- SnLaRbBr6 (space group P312), +1% biaxial strain in the (11-20) plane: optB86b-vdW calculated band gap 3.1 eV
- Sn2Si2CGe3 (space group Amm2), at 6 GPa: HSE12 calculated band gap 0.0 eV